{"formula": "Al substituting for Si at the Σ9 (221)[1-10] symmetric tilt grain boundary in fluorite CoSi2", "case": "substituting on the most compressed Si site, one solute atom per 1.27 nm²", "xc": "r2SCAN meta-GGA", "remark": "not checked against measurements", "segregation energy from a substitutional site in bulk CoSi2 (negative if bound) [eV]": 0.36}